Within r²SCAN, Pd9CuAu2 [P4/mmm] is found to have a shortest Pd–Cu distance of 2.69 Å, a Pd–Pd nearest-neighbor distance of 2.69 Å and a shortest Pd–Au distance of 2.78 Å.
Within r2SCAN+U, AgCuPdF₆ [P4₂nm, No. 102] is found to have a shortest Cu–F distance of 1.90 Å, a shortest Pd–F distance of 2.02 Å and a shortest Ag–F distance of 2.15 Å.
Within r²SCAN, Y₅ScAg₆ [Cmmm, No. 65] is found to have a shortest Sc–Ag distance of 3.01 Å and a shortest Y–Ag distance of 3.05 Å.
Within r2SCAN+rVV10, C10H10N4O [Cc] is found to have a shortest H–N distance of 1.01 Å, a shortest C–H distance of 1.08 Å, a shortest O–N distance of 1.28 Å, a shortest C–N distance of 1.30 Å and a C–C nearest-neighbor distance of 1.39 Å.
Hf₄InC₂S [P-6m2, No. 187] was studied in r²SCAN, where its shortest Hf–C distance equals 2.28 Å, its shortest Hf–S distance equals 2.65 Å and its shortest Hf–In distance equals 3.13 Å.
Within r²SCAN, RuRhPt [I4mm] is found to have a shortest Ru–Rh distance of 2.61 Å and a Pt–Pt nearest-neighbor distance of 2.70 Å.
Within r2SCAN+U+rVV10, NaTlMnCl₅ [C2/c, No. 15] is found to have a shortest Mn–Cl distance of 2.23 Å, a shortest Na–Cl distance of 2.63 Å and a shortest Tl–Cl distance of 2.93 Å.
Within r²SCAN, Y₆C₃OS₂ [C2/m, No. 12] is found to have a shortest Y–C distance of 2.45 Å, a shortest Y–O distance of 2.65 Å and a shortest Y–S distance of 2.74 Å.
UNb₃O₁₀ [Fddd, No. 70] was studied in r2SCAN+U, where its shortest Nb–O distance equals 1.83 Å and its shortest U–O distance equals 1.87 Å.
Within r²SCAN, TiFe₅Al₄ [P4/mmm, No. 123] is found to have a shortest Fe–Al distance of 2.47 Å and a shortest Ti–Fe distance of 2.51 Å.
YCo₄B [P6/mmm, No. 191] was studied in r²SCAN, where its shortest Co–B distance equals 2.05 Å, its Co–Co nearest-neighbor distance equals 2.42 Å and its shortest Y–Co distance equals 2.90 Å.
BaMg₂Pt [Cmcm, No. 63] was studied in r²SCAN, where its shortest Mg–Pt distance equals 2.75 Å and its shortest Ba–Pt distance equals 3.26 Å.
ussingite (Na₂AlSi₃O₈(OH)) was studied in r²SCAN, where its shortest H–O distance equals 1.04 Å, its shortest Si–O distance equals 1.59 Å, its shortest Al–O distance equals 1.74 Å and its shortest Na–O distance equals 2.26 Å.
Within r²SCAN, Sc₄Nb₂Sn₃C₃ [C2/c, No. 15] is found to have a shortest Nb–C distance of 2.16 Å, a shortest Sc–C distance of 2.30 Å and a shortest Sc–Sn distance of 3.06 Å.
Within r2SCAN+rVV10, ordered Cs₀.₅K₁.₅AgSb [Pm, No. 6] is found to have a shortest Ag–Sb distance of 2.69 Å, a shortest K–Sb distance of 3.56 Å, a K–K nearest-neighbor distance of 3.66 Å and a shortest Cs–K distance of 3.69 Å.
Within r²SCAN, Cu₃Al [I4/mmm, No. 139] is found to have a shortest Cu–Al distance of 2.55 Å and a Cu–Cu nearest-neighbor distance of 2.55 Å.
NaAgPuI6 [P312] was studied in r2SCAN+U, where its shortest Pu–I distance equals 3.02 Å, its shortest Ag–I distance equals 3.06 Å and its shortest Na–I distance equals 3.22 Å.
K₂Hg₃Br₈ [C2/m, No. 12] was studied in r2SCAN+rVV10, where its shortest Hg–Br distance equals 2.47 Å and its shortest K–Br distance equals 3.24 Å.
Within r²SCAN, Sr₂Ir₃ZnGe₄ [P-4m2, No. 115] is found to have a shortest Ir–Ge distance of 2.50 Å, a shortest Zn–Ge distance of 2.56 Å and a shortest Sr–Ge distance of 3.29 Å.
Within r²SCAN, MgPdAgGe [F-43m, No. 216] is found to have a shortest Mg–Ag distance of 2.76 Å, a shortest Mg–Pd distance of 2.76 Å and a shortest Pd–Ge distance of 2.76 Å.
Ge(IO3)4 [P-1] was studied in r2SCAN+rVV10, where its shortest I–O distance equals 1.77 Å and its shortest Ge–O distance equals 1.88 Å.
Within r2SCAN+U, TlCo(SO₄)₂ [C2/m, No. 12] is found to have a shortest S–O distance of 1.45 Å, a shortest Co–O distance of 1.97 Å and a shortest Tl–O distance of 2.96 Å.
Within r²SCAN, Pd3Pt5 [P4/mmm] is found to have a Pd–Pd nearest-neighbor distance of 2.77 Å and a Pt–Pt nearest-neighbor distance of 2.77 Å.
Within r²SCAN, Cu2FeTi3S8 [R-3m] is found to have a shortest Cu–S distance of 2.24 Å, a shortest Ti–S distance of 2.43 Å and a shortest Fe–S distance of 2.45 Å.
Within r2SCAN+rVV10, RbCuTe [P-6m2, No. 187] is found to have a shortest Cu–Te distance of 2.56 Å and a shortest Rb–Cu distance of 3.69 Å.
Within r²SCAN, La6PdAl2 [P-62m] is found to have a shortest La–Pd distance of 3.00 Å and a shortest La–Al distance of 3.36 Å.
CsBaErO₃ [Cmcm, No. 63] was studied in r²SCAN, where its shortest Er–O distance equals 2.09 Å, its shortest Ba–O distance equals 2.55 Å and its shortest Cs–O distance equals 3.15 Å.
Ca₃Zn₇Ga₄ [C2/m, No. 12] was studied in r²SCAN, where its shortest Zn–Ga distance equals 2.54 Å, its Zn–Zn nearest-neighbor distance equals 2.60 Å, its shortest Ca–Ga distance equals 3.03 Å and its shortest Ca–Zn distance equals 3.05 Å.
TlCaCo₂Br₈ [P-1, No. 2] was studied in r2SCAN+U+rVV10, where its shortest Co–Br distance equals 2.39 Å, its shortest Ca–Br distance equals 2.85 Å and its shortest Tl–Br distance equals 3.43 Å.
Within r²SCAN, LiPuF6 [R-3] is found to have a shortest Li–F distance of 2.01 Å and a shortest Pu–F distance of 2.06 Å.
Within r²SCAN, NbCrCo [Amm2, No. 38] is found to have a Cr–Cr nearest-neighbor distance of 2.35 Å, a Co–Co nearest-neighbor distance of 2.37 Å, a shortest Cr–Co distance of 2.40 Å and a shortest Nb–Co distance of 2.81 Å.
C12H8Br2N4Ni [P-1] was studied in r2SCAN+rVV10, where its shortest C–H distance equals 1.08 Å, its shortest C–N distance equals 1.16 Å, its C–C nearest-neighbor distance equals 1.38 Å, its shortest Ni–N distance equals 2.06 Å and its shortest Ni–Br distance equals 2.56 Å.